Calculated properties

When cubic Bi1 Fe1 O6 Pb2 in No. 225 is calculated with PBEsol+SOC, the magnetic moment per atom is 0.43 μB/atom. We ran LDA (VWN) on tetragonal Cr1 Fe2 Ni5 in No. 139 (remark: doubtful) and found that its magnetic moment per atom is 0.63 μB/atom. When orthorhombic Co3 Cu2 Ni3 in No. 31 is calculated with BEEF-vdW, the magnetic moment per atom is 0.82 μB/atom. We ran PBEsol+SOC on tetragonal Co2 Ga1 Hf1 in No. 131 and found that its magnetic moment per atom is 0.18 μB/atom. In the lab, Co2 Ga1 Hf1 (Fm-3m) shows a saturation moment per atom of 0.135 μB (at 4.2 or 5 K). We ran AM05 on cubic Cr3 Pd1 in No. 223 (on the lattice of V3Pd) and found that its magnetic moment per atom is 0.00 μB/atom. We ran AM05 on tetragonal Co1 Fe3 Ni1 Pt1 in No. 99 and found that its magnetic moment per atom is 1.79 μB/atom. When WC-type vanadium carbide is calculated with GGA-PBEsol, the magnetic moment per atom is 0.28 μB/atom. We ran BLYP+U on HoIr3Cu2 in P6/mmm (on the lattice of HoCo3Cu2) and found that its magnetic moment per atom is 0.66 μB/atom.